Calculated properties

With DFT-r2SCAN, we obtain for migration of the Pt interstitial in nickel monosilicide (NiSi) in Pnma (b is the shortest and c the longest lattice vector) (remark: not checked against measurements) a migration energy along [010] of 2.93 eV, an in-plane migration barrier, (100) plane of 3.05 eV, a migration barrier in all three dimensions of 3.11 eV, an E<sub>sol</sub> of Pt at the highest saddle point (μ_Pt = E<sub>bulk</sub>) of 3.35 eV, an energy of the true interstitial relative to the lowest-energy configuration, in which it occupies a host site of 1.94 eV and an E<sub>m</sub> for the direct interstitial mechanism, solute never residing on a host site of 1.00 eV.

Calculations on diffusion of the Cu vacancy along the coincidence interface of Al-terminated θ-CuAl2(001) with O-terminated α-quartz SiO2(0001) (3:5 surface unit cells, twist angle 15°, in-plane strain in SiO<sub>2</sub> of 3.5% and -0.4%) with RPBE (remark: the same calculation in r2SCAN missed its lab check; an idealized interface) yield a migration barrier along [010] of 1.63 eV, a migration barrier along [-100] of 1.63 eV, a lowest activation energy for migration along the boundary minus that in the bulk of 0.96 eV and a migration barrier in the easiest direction minus the bulk's, plus the segregation energy of 0.02 eV.

Calculations on migration of the Na interstitial in titanium nitride (TiN) in Fm-3m with RPBE on r2SCAN geometries (remark: not checked against measurements) yield a migration barrier in all three dimensions of 0.63 eV and an E<sub>sol</sub> of Na at the highest saddle point (μ_Na = E<sub>bulk</sub>) of 10.39 eV.

Calculations on migration of the Au interstitial in tantalum carbide (TaC) in Fm-3m with optB86b-vdW on r2SCAN geometries (remark: not checked against measurements) yield a migration barrier in all three dimensions of 3.52 eV, an E<sub>sol</sub> of Au at the highest saddle point (μ_Au = E<sub>bulk</sub>) of 13.60 eV, an energy of the true interstitial relative to the lowest-energy configuration, in which it occupies a host site of 1.71 eV and an E<sub>m</sub> for the direct interstitial mechanism, solute never residing on a host site of 1.80 eV.

Calculations on migration of the Si interstitial in tantalum (Ta) in P4<sub>2</sub>/mnm with PBEsol on r2SCAN geometries (remark: not checked against measurements; activation energies built on it missed their lab check) yield a migration barrier in all three dimensions of 1.23 eV.

Calculations on migration of the Cr interstitial in hafnia (HfO<sub>2</sub>) in Pca2<sub>1</sub> (path: the lowest for long-range travel along one line, charge +3) with DFT-r2SCAN (remark: not checked against measurements) yield a diffusion energy barrier of 3.34 eV and a ΔV<sub>m</sub> (> 0 if the migration barrier rises under compression) of -4.1 Å^3.

Calculations on Hf migration by the interstitial mechanism in diamond-cubic Ge in Fd-3m (path: the lowest for long-range travel, charge +2) with DFT-HSE06 yield a diffusion energy barrier of 1.61 eV.

With DFT-PBEsol, we obtain for an isolated Ni adatom on cubic L1_2 Ni<sub>3</sub>Si(100) with mixed Ni/Si termination (most stable of the surface-atom displacements tried in the original surface cell) (remark: the same calculation in r2SCAN missed its lab check on pure metals' adatoms; uses lower magnetic states in which it wasn't relaxed) a migration energy E<sub>m</sub> of 0.23 eV and a diffusion activation energy including the defect formation energy, for the stoichiometric crystal at 300 °C of 1.03 eV.

With DFT-r2SCAN, we obtain for substitutional Ni on the Si sublattice paired with a single Si vacancy in dinickel silicide (Ni<sub>2</sub>Si) in Pnma (remark: this method missed its lab check on diffusion in compounds; uses lower magnetic states in which it wasn't relaxed) an E<sub>m</sub> along b of 1.13 eV, an activation energy Q for diffusion ∥ b, defect formation energy plus migration barrier, stoichiometric compound at 300 °C of 3.00 eV and a migration energy along b, referenced to the lowest-energy metastable state on the migration path of 1.08 eV.

Calculations on F migration by the vacancy mechanism in beta-Ga2O3 in C2/m (path: the lowest for long-range travel along one line, on O's site, paired with a vacancy of O, charge +1) with DFT-HSE06 (remark: not checked against measurements) yield a diffusion energy barrier of 3.49 eV.

With RPBE, we obtain for the Al vacancy on Al-terminated CsCl-type ScAl(100) (ideal cut, lowest-energy termination) (remark: the same calculation in r2SCAN missed its lab check on pure metals' adatoms) a migration energy E<sub>m</sub> of 1.08 eV and a diffusion activation energy including the defect formation energy, for the stoichiometric crystal at 300 °C of 1.42 eV.

Calculations on Cu diffusing by the vacancy mechanism in molybdenum phosphide (MoP) in P-6m2 (replacing molybdenum, with a molybdenum-site vacancy as its partner) with DFT-r2SCAN (remark: not checked against measurements; a structure wasn't relaxed in its final electronic state; a saddle isn't fully relaxed; activation energies built on it missed their lab check) yield an in-plane migration barrier, (001) plane of 3.84 eV, an upper bound on the barrier to 3D long-range migration, E<sub>m</sub> of 5.06 eV and an energy of the highest solute–vacancy exchange transition state above the lowest-energy solute–vacancy pair of 0.26 eV.

With DFT-PBEsol, we obtain for diffusion of the Al self-interstitial along the Σ7 (321)[-111] symmetric tilt grain boundary in CsCl-type NiAl (remark: not checked against measurements; a path might leave an antisite behind; may depend on the cell's width) a migration barrier along [1-45] of 1.32 eV.

With optB86b-vdW on r2SCAN geometries, we obtain for Mn diffusing by the vacancy mechanism in copper dialuminide (CuAl<sub>2</sub>) in I4/mcm (replacing aluminum, with an aluminum-site vacancy as its partner) (remark: not checked against measurements; an upper bound; activation energies built on it missed their lab check) an in-plane migration barrier, (110) plane of 0.80 eV, an upper bound on the barrier to 3D long-range migration, E<sub>m</sub> of 1.39 eV and an energy of the highest solute–vacancy exchange transition state above the lowest-energy solute–vacancy pair of 0.80 eV.

Calculations on a single Al adatom on the Ca-terminated (311) surface of C15-Al<sub>2</sub>Ca (most stable bulk-truncated termination) with DFT-r2SCAN (remark: this method missed its lab check on pure metals' adatoms; this ideal face wouldn't be stable in equilibrium) yield a migration barrier along [0-11] of 0.81 eV.

With PBEsol on r2SCAN geometries, we obtain for Al diffusing by the vacancy mechanism in niobium monocarbide (NbC) in Fm-3m (replacing carbon, with a carbon-site vacancy as its partner) (remark: not checked against measurements; the ideal crystal is unstable in this method; activation energies built on it missed their lab check) a migration barrier in all three dimensions of 2.12 eV and an energy of the highest solute–vacancy exchange transition state above the lowest-energy solute–vacancy pair of 1.76 eV.

Calculations on migration of the F interstitial in ordered Hf<sub>0.5</sub>Zr<sub>0.5</sub>O<sub>2</sub> in Pc (an ordered alloy, path: the lowest for long-range travel along one line, charge -1) with DFT-r2SCAN (remark: not checked against measurements) yield a diffusion energy barrier of 0.85 eV.

Calculations on Ni diffusing by the vacancy mechanism in zirconium nitride (ZrN) in Fm-3m (replacing nitrogen, with a nitrogen-site vacancy as its partner) with DFT-r2SCAN (remark: not checked against measurements; activation energies built on it missed their lab check) yield a migration barrier in all three dimensions of 3.09 eV and an energy of the highest solute–vacancy exchange transition state above the lowest-energy solute–vacancy pair of 2.72 eV.

With RPBE on r2SCAN geometries, we obtain for W migration by the vacancy mechanism in Nb in Im-3m (on Nb's site, paired with a vacancy of Nb) (remark: not checked against measurements) a migration barrier in all three dimensions of 1.35 eV, an energy of the highest solute–vacancy exchange transition state above the lowest-energy solute–vacancy pair of 1.35 eV and an E<sub>b</sub>(solute–vacancy), with E<sub>b</sub> > 0 for attraction of 0.08 eV.

Calculations on migration of the vanadium interstitial in silicon (Si) (path: the lowest for long-range travel, charge +2) with DFT-r2SCAN yield a diffusion energy barrier of 1.59 eV.

With RPBE, we obtain for diffusion of the Mo self-interstitial along the (211) twin boundary in C11b MoSi2 (remark: not checked against measurements; the defect's lowest form includes an antisite, and might come apart; may depend on the cell's width) a migration barrier along [1-20] of 2.26 eV, a migration barrier along [21-5] of 2.26 eV, a lowest activation energy for migration along the boundary minus that in the bulk of 1.01 eV and a migration barrier in the easiest direction minus the bulk's, plus the segregation energy of -3.90 eV.

Calculations on migration of the Co interstitial in boron nitride (BN) in F-43m (path: the lowest for long-range travel, charge 0) with DFT-PBEsol (remark: not checked against measurements) yield a diffusion energy barrier of 0.75 eV.

Calculations on migration of the Mo interstitial in zirconium diboride (ZrB<sub>2</sub>) in P6/mmm with DFT-r2SCAN (remark: not checked against measurements) yield an in-plane migration barrier, (001) plane of 1.71 eV, a migration barrier in all three dimensions of 1.82 eV, an energy of the true interstitial relative to the lowest-energy configuration, in which it occupies a host site of 0.75 eV and an E<sub>m</sub> for the direct interstitial mechanism, solute never residing on a host site of 0.96 eV.

With RPBE, we obtain for vacancy-mediated Co diffusion on the Rh sublattice in rhodium metal (Rh) (path: the lowest for long-range travel) a diffusion energy barrier of 1.46 eV.